{"compound": "As2 Ca1 Hf1 O8", "space_group": "No. 12", "method": "DFT-r2SCAN", "Hf quadrupolar coupling constant CQ (absolute value) [MHz]": 1555, "highest Hf NQR frequency [MHz]": 329, "electric field gradient (EFG) Vzz at arsenic nuclei [×10²¹ V/m²]": -8.46, "EFG asymmetry (As)": 0.03, "As quadrupolar coupling constant CQ (absolute value) [MHz]": 63.6, "highest As NQR frequency [MHz]": 31.8}
{"compound": "Ga1 Sn3 Sr2 Zn4", "space_group": "No. 115", "method": "DFT-r2SCAN", "reflectance at 450 nm [%]": 57, "reflectance at 550 nm [%]": 55, "reflectance at 633 nm [%]": 50, "reflectance at 650 nm [%]": 49}